compound & symmetry & case & functional & result \\
\hline
HfZrCoSi$_2$ & I-4m2 & (100) facet, thickness t = 5.7 Å & PBEsol & near-Fermi-level density of states (DOS, window half-width ≈ 0.2 eV) 0.907 states/eV per atom; highest spin moment of any atom 0.000 μ_B \\
Co8N & Fm-3m & (111) surface, 8.2 Å film & PBEsol & near-Fermi-level density of states (DOS, window half-width ≈ 0.2 eV) 1.029 states/eV per atom; spin polarization near E$_F$ -45.47 %; highest spin moment of any atom 1.988 μ_B \\